Computed values

[r2SCAN molecular dynamics] fluorinated (-111) facet of m-HfO2 carrying 18.3 F per nm², one impact of a neutral 25 eV Kr atom, normal incidence, impact parameter 1.14 Å to F (1.0 Å above the top) and 1.30 Å to Hf (0.5 Å below the top), slab at 0 K (remark: the total energy wasn't well conserved; one trajectory, not a mean): maximum recoil energy of any O target atom = 0.85 eV, maximum recoil energy of any Hf target atom = 2.75 eV, maximum recoil energy of any F target atom = 3.73 eV